Calculated properties

Q: What does rVV10 give for a neutral H interstitial (H(i)) in ordered Hf0.2Ti0.8Se1.6Te0.4 in P-3m1, no. 164 (45-atom simulation cell, with respect to the elemental phases)?
A: The E_form is 0.42 eV.

Q: What does optB86b-vdW give for a neutral Sb vacancy defect (Va(Sb)) in VTi6Sb2 in P-62m, no. 189 (27-atom simulation cell, with respect to the elemental phases) (remark: doubtful: it includes the strain energy of another functional's geometry)?
A: The E_form is 3.56 eV.

Q: What does DFT-PBEsol give for a neutral Te-on-Se antisite in a sheet of Sb2SeTe2 (20-atom cell, from the pure elements)?
A: The E_form is 0.19 eV.

Task: estimate the DFT-PBEsol result for a neutral H interstitial (H(i)) in ordered PbSnSe0.5Te1.5 in R-3m, no. 166 (32-atom simulation cell, with respect to the elemental phases).
Answer: E_form 1.21 eV